crystal; space group; system; functional; remark; result
ZrIrAs; P4/nmm; -; DFT-r2SCAN; -; "ρ 9.876 g/cc; mean NN distance 2.692 Å"
C15H7Cl2N4O2; P21/c; at 1 GPa; r2SCAN+D3(BJ); without LO-TO splitting; highest Γ-point phonon frequency 3268 cm⁻¹
CuRhAl4; Cmmm; -; PET-OMat-S (machine-learned potential); -; formation enthalpy -0.43 eV atom⁻¹
cubic ScF3; -; -1% uniaxial strain along [110]; GW (G0W0 from LDA); -; calculated Eg^dir 11.65 eV